Crystal; Symmetry; Theory; Volume [Å³ per atom]
RaHCl; P4/nmm; r²SCAN; 25.6
BeLaLiSi; R3m; r²SCAN; 18.9
AlW₈VSi₂; P4₂/mmc; r²SCAN; 14.8
SnLa; Cmcm; r²SCAN; 32.3
MoTiP₂; P6̄m2; r²SCAN; 14.8
MgBAsO₄; Pnma; HSE; 12.5
MoRuZn; P4/mmm; r²SCAN; 14.3
PtBaAs; P6₃/mmc; r2SCAN+rVV10; 25.6